monoclinic (P21/c) ZrO2 with Y on 6.25% of the cation sites and H on 3.12% of the anion sites, stress-free, one quasi-random Zr30Y2O62H2 cell; r2SCAN+rVV10; effective number of nearest neighbors of H 2.9; average bond length of H 2.138 Å